Computed values

Task: estimate the DFT-r2SCAN result for cadmium incorporated on the zinc sublattice (CdZn) in Cu2ZnO4 (space group I4_1/amd) (substituted fraction x = 1/4) (remark: not the ground state).
Answer: substitution energy E_sub 1.19 eV

Task: estimate the r2SCAN+SOC result for CsRbPdS2 (space group Imm2).
Answer: harmonic average of the effective mass of holes over crystal directions 1.310 mₑ

Task: estimate the PET-OMat-S (machine-learned potential) result for Eu2Se3S (space group Imm2).
Answer: G_Hill 15.42 GPa, Hill Young's modulus E_H 39.83 GPa, max. Γ phonon freq. (computed cell) 379.7 cm-1, mixing energy relative to EuSe2 and EuS2 in the Immm structure 21.05 meV per atom, isotropic Poisson ratio (VRH) 0.292 and polycrystalline longitudinal sound velocity 3.014 km/s

Q: What does DFT-PBEsol give for the Ca4BiTe2Br(100) surface (space group I4/mmm) (slab thickness = 9.4 Å)?
A: The theoretical band-gap energy is 1.08 eV.

Task: estimate the DFT-r2SCAN result for Zr6Mn7 (space group R-3m) (remark: without LO-TO splitting).
Answer: highest optical phonon frequency at Γ 274 cm-1

Q: What does mBEEF give for Ti3C2Si (space group P63/mmc)?
A: The near-Fermi-level density of states (DOS, window half-width ≈ 0.4 eV) is 0.304 states/eV per atom.

Task: estimate the DFT-HSE06 result for a neutral La vacancy in La2Au3GaAl4 (space group P-4m2) (30-atom cell).
Answer: near-Fermi-level density of states (DOS, window half-width ≈ 0.4 eV) 0.374 states/eV per atom

Task: estimate the DFT-HSE06 result for the Pb2SO4F2(001) surface (space group C2/c) (slab thickness = 8.2 Å).
Answer: γ_surf 0.22 J/m^2

Q: What does DFT-r2SCAN give for a neutral Y-on-Cu antisite in Y3CuO (space group Cmcm) (30-atom cell)?
A: The average displacement of first-nearest-neighbor atoms away from the defect site is 0.174 Å and the maximum atomic displacement in the host lattice is 0.195 Å.

Q: What does PET-OMat-S (machine-learned potential) give for a neutral vacant zinc site (VZn) (site 4 of 4) in Cd3Zn4S7 (space group Cm) (vs. pure elements, 28 atoms/cell)?
A: The E_form is 4.08 eV.

Task: estimate the DFT-HSE06 result for a neutral gallium-on-indium antisite defect (GaIn) (site 1 of 2) in In3GaP4 (space group I-42m) (vs. pure elements, 32 atoms/cell) (remark: doubtful: it includes the strain energy of another functional's geometry).
Answer: E_form -0.12 eV

Task: estimate the HSE12s+SOC result for the HfWN(11-20) surface (space group P3m1) (slab thickness = 7.8 Å).
Answer: theoretical band-gap energy 0.00 eV

Task: estimate the BEEF-vdW result for CuZn15 (space group P-6m2) (remark: doubtful).
Answer: near-Fermi-level density of states (DOS, window half-width ≈ 0.4 eV) 0.188 states/eV per atom

Task: estimate the r2SCANh result for arsenic incorporated on the selenium sublattice (AsSe) (next to 3 Ba, 2 Ca and 1 Sr) in Ba2SrCaSe4 (space group P2/m) (substituted fraction x = 1/24).
Answer: theoretical largest energy gap near the Fermi level 1.192 eV, theoretical highest occupied to lowest unoccupied eigenvalue gap 1.162 eV and net spin magnetization integrated over the cell 1 μ_B

Task: estimate the DFT-r2SCAN result for Fe5Ir4 (space group I4/mmm).
Answer: near-Fermi-level density of states (DOS, window half-width ≈ 0.2 eV) 0.895 states/eV per atom, spin polarization near the Fermi level -1.26 % and largest local magnetic moment (spin contribution) 3.046 μ_B

Task: estimate the DFT-r2SCAN result for bismuth incorporated on the cadmium sublattice (BiCd) in NaTlCdTe2 (space group C2/m) (substituted fraction x = 1/6).
Answer: unit-cell parameter a 18.20 Å, unit cell dimension b 4.936 Å, c 8.772 Å, average nearest-neighbor distance at the 4-coordinate dopant site 3.164 Å and ΔV/V (per-atom volumes) 1.840 %

Task: estimate the DFT (LDA) result for MoSi2-type Au2Al.
Answer: near-Fermi-level density of states (DOS, window half-width ≈ 0.2 eV) 0.239 states/eV per atom and avg. Fermi velocity v_F 11.57 10⁵ m/s

Task: estimate the DFT-r2SCAN result for a neutral cadmium-on-zirconium antisite defect (CdZr) in ZrCd3 (space group Pm-3m) (Cd-rich environment, 32 atoms per supercell).
Answer: E_form 0.41 eV

Q: What does DFT-r2SCAN give for Fe2Co (space group Fmmm)?
A: The near-Fermi-level density of states (DOS, window half-width ≈ 0.2 eV) is 0.428 states/eV per atom, the avg. Fermi velocity v_F is 5.330 10⁵ m/s, the spin polarization near the Fermi level is -41.12 % and the largest local magnetic moment (spin contribution) is 2.681 μ_B.

Q: What does PET-OMat-S (machine-learned potential) give for CoPt8 (space group I4/mmm)?
A: The G_Hill is 65.62 GPa, the Hill Young's modulus E_H is 179.4 GPa, the elastic constant C11 is 325.4 GPa, the elastic constant C12 is 154.6 GPa, the elastic constant C13 is 197.6 GPa and the elastic constant C33 is 280.1 GPa.

Q: What does DFT-HSE06 give for niobium incorporated on the tantalum sublattice (NbTa) (11-fold site) in Ta5Cu4Ge4 (space group P-1) (substituted fraction x = 1/10)?
A: The near-Fermi-level density of states (DOS, window half-width ≈ 0.4 eV) is 0.228 states/eV per atom.

Task: estimate the DFT-PBEsol result for Pd2CoCuIn8 (space group I4/mmm).
Answer: near-Fermi-level density of states (DOS, window half-width ≈ 0.4 eV) 0.455 states/eV per atom and max. Γ phonon freq. (computed cell) 199.3 cm-1

Task: estimate the rMS-RPBEl result for arsenic incorporated on the tin sublattice (AsSn) in Cu2HgSnS4 (space group I-42m) (substituted fraction x = 1/4) (remark: doubtful: it includes the strain energy of another functional's geometry).
Answer: substitution energy E_sub 1.47 eV

Task: estimate the MS0 result for a neutral vacant strontium site (VSr) in Sr2LuNbO6 (space group P2_1/c) (40 atoms per supercell).
Answer: theoretical largest energy gap near the Fermi level 3.463 eV and theoretical highest occupied to lowest unoccupied eigenvalue gap 0.000 eV